Computed values

r2SCAN gives YIr4Ga6 (P-6m2) an interband ε2 (3 eV) of 12 and an interband ε2 (5 eV) of 8.9.